Calculated properties

Crystal & Case & Theory & Remark & Result \\
\hline
wurtzite ZnO with aluminum substituted on 4.17% of cation sites and a compensating cation-vacancy concentration of 2.08% of cation sites & zero external stress, random alloy modelled by one Zn$_{45}$Al$_{2}$O$_{48}$ SQS & r2SCAN meta-GGA & - & a-axis lattice constant 3.228 Å; lattice constant c 5.196 Å \\
polar Pca2₁ phase of Hf$_{0.5}$Zr$_{0.5}$O$_{2}$ with 6.25 cat.% Sr and compensating vacancies on 3.12% of O sites & (001) film, +2% biaxial strain, one Hf$_{15}$Zr$_{15}$Sr$_{2}$O$_{62}$ SQS & DFT-LDA & not checked against measurements & a-axis lattice constant 5.324 Å; b-axis lattice parameter 5.102 Å; lattice constant c 4.996 Å \\